Computed values

compound & case & method & total net spin on aluminum atoms [electrons] & total net spin on carbon atoms [electrons] & total net spin on oxygen atoms [electrons] & total net spin on zinc atoms [electrons] \\
\hline
α-Al2O3 & complex of Zn at the Al position and C at the O position, q = +2, S = 1/2, approximately C1 symmetry & r²SCAN on HSE06 geometries & 0.06 & 0.60 & 0.29 & 0.05 \\